An O atom (neighbours In at 2.07 Å (which has 5 O), Zn at 2.13 Å (5 O), In at 2.22 Å (5 O), In at 2.27 Å (5 O)) in reduced-density amorphous InGaZnO₄ (ρ = 4.75 g cm⁻³) (defect-free, quenched sample 1, 1 eV broadening, energy scale calibrated to ZnO's measured peak) was studied in LAK with a full core hole on r2SCAN geometries (remark: not checked against measurements; a learned potential made the glass), where its absolute height of the 1st of 4 peaks in the oxygen K-edge absorption spectrum equals 0.84 Mb, its peak absorption cross section at the oxygen K edge (2nd peak out of 4) equals 0.77 Mb, its σ_peak (O K-edge XAS, peak 3 of 4) equals 0.42 Mb and its O K-edge NEXAFS peak height (absolute cross section, 4th of 4 peaks) equals 0.41 Mb.